Simulation summary

[HSE06] AlCuNiTi (P-6m2, #187), at the lattice parameters of ZrNiCuAl: density of states within about 0.2 eV of the Fermi level = 0.565 states/eV per atom
[r2SCAN] linzhiite (iron disilicide), under uniaxial strain of -2% in the [001] direction: density of states within about 0.2 eV of the Fermi level = 0.378 states/eV per atom, mean Fermi velocity = 2.534 10⁵ m/s, energy relative to the unstrained cell = 7.165 meV/atom, uniaxial stress, positive in tension = -9.463 GPa
[SCAN] PdPt (Pmmn, #59): density of states within about 0.2 eV of the Fermi level = 1.744 states/eV per atom, mean Fermi velocity = 2.894 10⁵ m/s
[HSE06] HgCu2Zr (Fm-3m, #225), at the lattice parameters of ZrCu2Zn: density of states within about 0.2 eV of the Fermi level = 0.245 states/eV per atom, mean Fermi velocity = 7.087 10⁵ m/s
[r²SCAN+SOC] L12 niobium trialuminide: density of states within about 0.2 eV of the Fermi level = 0.500 states/eV per atom, mean Fermi velocity = 5.542 10⁵ m/s
[LDA] PbCdAs2 (P-4m2, #115), at the lattice parameters of CdSnAs2: density of states within about 0.2 eV of the Fermi level = 0.124 states/eV per atom
[r²SCAN+SOC] HfPtNiSi2 (I-4m2): density of states within about 0.2 eV of the Fermi level = 0.593 states/eV per atom
[WC] Re2CoGa (F-43m): density of states within about 0.2 eV of the Fermi level = 0.488 states/eV per atom, mean Fermi velocity = 2.984 10⁵ m/s, spin polarisation near the Fermi level = 8.83 %, largest spin moment on one atom = 1.283 μB
[r²SCAN-L] Pd2Cu2Zn (I4/mmm), on the lattice of Pd2Au2Zn: density of states within about 0.2 eV of the Fermi level = 0.309 states/eV per atom
[PBEsol] GaAg3 (Pm-3m, #221), +0.8% (111) biaxial strain: density of states within about 0.2 eV of the Fermi level = 0.312 states/eV per atom, mean Fermi velocity = 11.36 10⁵ m/s, energy relative to the unstrained cell = 1.234 meV/atom, mean in-plane stress, positive in tension = 1.329 GPa
[LDA] ZnTi2N (P6_3/mmc, #194): density of states within about 0.2 eV of the Fermi level = 0.559 states/eV per atom
[HSE12] Al4N2PSb (Pm, #6): density of states within about 0.2 eV of the Fermi level = 0.091 states/eV per atom